Simulation summary

At the self-consistent phonons (a learned potential corrected by r²SCAN, on DFT's structure as the potential relaxed it when warm) level, rhombohedral BiSn4PTe4 in R3m, No. 160 shows a σ^A (300 K, SCPH, r²SCAN-corrected ML potential) of 0.38.